Cd6Zn2Se5Te3 (P3m1, No. 156), As_Se defect (site 2 of 5), sublattice concentration 1/15 by HSE → calculated widest gap near the Fermi level 1.035 eV, calculated gap between filled and empty levels 0.000 eV
SnClBr (Pnma, No. 62), neutral V_Sn defect, 24 atoms per supercell by HSE → calculated widest gap near the Fermi level 2.289 eV, calculated gap between filled and empty levels 2.289 eV
YGa2Sb (P4/mmm, No. 123), Al_Sb defect, sublattice concentration 1/8 by HSE → density of states within about 0.4 eV of the Fermi level 0.337 states/eV per atom
Cu14ZnIn (P4/mmm), neutral H interstitial, 32-atom cell by r2SCAN+SOC → density of states within about 0.4 eV of the Fermi level 0.274 states/eV per atom
AgCuBiO4 (Imma, No. 74) by r²SCAN → lattice constant a 5.751 Å, lattice constant b 6.546 Å, lattice constant c 10.16 Å
InAl2BP4 (Pm), Sn substituting for P (site 4 of 4), 1 in 16 by HSE (remark: doubtful) → net spin moment of the cell 0.000 μB, largest spin moment on one atom 0.000 μB
CaAg2Zn2(100) slab (I4/mmm, No. 139), 4.1 Å thin film by HSE (remark: doubtful) → density of states within about 0.2 eV of the Fermi level 0.326 states/eV per atom
NaLuPo2(11-20) slab (R-3m, No. 166), 8.8 Å thin film by GGA-PBEsol → surface energy 0.48 J/m2
Zr2V3Ir (P63/mmc), (10-10) surface, 8.9 Å film by GGA-PBEsol → surface energy 2.56 J/m2
UCo2Si2 (Fmmm), neutral U vacancy, 30-atom cell by r²SCAN → density of states within about 0.4 eV of the Fermi level 0.708 states/eV per atom, spin polarisation near the Fermi level -14.85 %, net spin moment of the cell 0.762 μB, largest spin moment on one atom 2.060 μB
Cu4Ni (I4/m) by r2SCAN+rVV10 → energy of formation 0.02 eV/atom
In4AlGaAs2Sb4 (C222) by PET-OMAD-S (machine-learned potential) → energy of formation 0.00 eV/atom
Co5CuAl6 (Cmmm, No. 65), neutral V_Co defect (site 2 of 3), 36 atoms per supercell by r²SCAN (remark: doubtful) → density of states within about 0.4 eV of the Fermi level 0.359 states/eV per atom, spin polarisation near the Fermi level 5.41 %, net spin moment of the cell 4.465 μB, largest spin moment on one atom 0.973 μB
Nb2IrCo3 (P6_3/mmc, No. 194), neutral V_Co defect, 36 atoms per supercell by r²SCAN (remark: doubtful: the cells may be in different spin or electronic states, so their differences needn't come from the stated change) → density of states within about 0.4 eV of the Fermi level 1.123 states/eV per atom, net spin moment of the cell 27.98 μB
NiAgCu2 (R-3m, No. 166) by PET-OMat-S (machine-learned potential) → elastic constant C44 39.28 GPa, Poisson's ratio (Hill average) 0.345, longitudinal speed of sound in a polycrystal 4.629 km/s, transverse speed of sound in a polycrystal 2.252 km/s, elastic Debye temperature 319.4 K
Cd3Zn2S5(100) slab (C2, No. 5), 17.9 Å thin film by HISS → calculated smallest direct gap 2.497 eV